Computed values

According to r2SCAN+rVV10, 1-octanethiol adsorbed on non-crystalline Si3N4 with 4.3 surface NH2 and 4.3 surface NH per square nanometer (2.33 nm² periodic slab model) (remark: one patch of a glass that a learned potential made; the slab has a lower form) has a change in the cell's dipole moment on adsorption (positive if its positive end points outward) of -0.13 e Å, a zero-point correction to the adsorption energy of 0.05 eV and a harmonic entropy of adsorption (250 °C, 1 bar) of -215 J/(mol K).
According to optB88-vdW//rev-vdW-DF2, the reaction SiI2OCH3* → CH3O* + SiI2* on Si-terminated NbSi2(10-12) (remark: not checked against measurements; the surface itself rearranges) has a reaction energy (each species adsorbed separately) of -0.10 eV.
According to DFT-r2SCAN, Cr at the Ga position (CrGa) in hexagonal gallium mononitride (spin-polarized, total moment 2 μB at charge state +1 and 3 μB at charge state 0) (remark: such values missed their lab check) has an emission width at 0 K (hole capture at charge 0) of 0.46 eV.
At the optB88-vdW//rev-vdW-DF2 level, the reaction Ni(EtCp)2* → Ni(EtCp)* + (EtCp)* on Al/Ni-terminated NiAl(110) (remark: this method puts whole depositions too far uphill) shows a reaction energy (each species adsorbed separately) of -1.54 eV.
According to DFT-r2SCAN, a Zn atom (bonded to 4 O; 2.10 Å from the defect) at an O vacancy (charge +2; the missing O was bonded to 1 In, 1 Ga and 1 Zn; nearest metals Zn at 2.1 Å, Ga at 2.4 Å, In at 2.5 Å, In at 3.0 Å and Zn at 3.0 Å) in In-Ga-Zn oxide (amorphous, 4:2:3 metal atomic ratio) (remark: such values missed their lab check; a learned potential made the glass) has a quadrupole coupling C_Q of ⁶⁷Zn of -22.7 MHz and a field-gradient asymmetry η of 0.69.
According to DFT-r2SCAN, glide on (110) with slip vector 1/2[1-11] in RuTi (Pm-3m, #221) (remark: not checked against measurements) has a unstable stacking fault energy (relaxed only along the normal) of 1914 mJ/m², a fraction of the slip at the energy's maximum (relaxed only along the normal) of 0.58, a greatest restoring stress (relaxed only along the normal) of 21.90 GPa and a fault energy after the whole slip (relaxed only along the normal) of 1384 mJ/m².
According to PBE0-D3(BJ)//ωB97X-D3(BJ), the gas-phase dissociative electron attachment e⁻ + InCl3(OMe2) → InCl3⁻ + Me2O (remark: not checked against measurements) has a thermochemical threshold energy at 0 K of -1.48 eV.
According to rev-vdW-DF2, the reaction Ir(EtCp)(cod)* → Ir(cod)* + (EtCp)* on Al/Ir-terminated IrAl(110) (cod: 1,5-cyclooctadiene) (remark: the saddle is mainly another motion than the bond's breaking) has a Ir-C distance in the transition state (breaking bond) of 2.29 Å, a magnitude of the transition state's imaginary frequency (rigid slab) of 62 cm-1, a net Bader charge on the adsorbate in the transition state of -0.01 e and a zero-point correction to the forward barrier of -0.04 eV.
At the transition-state theory on ωB97M-V//r2SCAN+rVV10 level, the reaction Ru(chd)(CO)3 → Ru(chd)(CO)2* + CO (Ru(chd)(CO)3 = tricarbonyl(1,3-cyclohexadiene)ruthenium) on AlN(0001) slab in which three of every four top aluminum atoms carry NH2 and the fourth carries NH3 (10 Pa gas pressure, 1.00 nm² cell) (remark: not checked against measurements; the polar slab has an unscreened field) shows a Arrhenius activation energy of desorption of the gaseous product (250 °C) of 0.12 eV and a log10 of the rate constant of desorption of the gaseous product in s⁻¹ (250 °C) of 13.0.
At the DFT-r2SCAN level, the O-Cl pair (O_{i}–Cl_{C}) in 4H-carborundum (4H polytype, charge +1, on the C site with 4 Si at 1.89 Å, atom: Si with 3 C at 1.84 Å and 1 Cl at 2.10 Å, 2.1 Å from the defect) shows a Bader charge of Si (ground state) of 2.75 e and a change in the Bader charge of Si (from the perfect crystal) of 0.01 e.
At the scalar-relativistic PBE0 level, an isolated pair of neutral Zn and Te atoms (lowest electronic state found, classical scattering by the repulsive part of the potential, by centre-of-mass energy) (remark: not checked against measurements) shows a momentum-transfer cross section (at 100 eV) of 4.41 Å², a momentum-transfer cross section (at 300 eV) of 2.85 Å², a momentum-transfer cross section (at 1000 eV) of 1.60 Å² and a momentum-transfer cross section (at 3000 eV) of 0.840 Å².
At the DFT-PBEsol level, w-AlN:B with B at 8.33% of cation sites ((0001) film, biaxial strain ε = +2%, one quasi-random cation arrangement in an Al44B4N48 cell) (remark: not checked against measurements) shows a lattice constant a of 3.131 Å and a lattice constant c of 4.851 Å.